First-principles data

Formula & Space group & Case & Method & Remark & r2SCAN E_act for CH₄_ads dissociation [eV] & Activation barrier E_a for dissociative adsorption of CH₄(g) calculated with the r2SCAN functional [eV] & Energy of dissociatively adsorbed CH₄ with adjacent fragments, using the r²SCAN functional [eV] & Transition-state energy E_TS for dissociative adsorption of CH₄ (r²SCAN) [eV] \\
\hline
AuY₂ & Pnma & (2 1 0) surface plane & DFT (r2SCAN) & on (210), C next to Y, H to Au and Y & 0.85 & 0.572 & -0.68 & 0.57 \\
Zn₂Zr₄O & C2/m & (3 1 -1) surface plane & DFT (r2SCAN) & on (31−1), next to Zr & 0.57 & 0.342 & -1.49 & 0.34 \\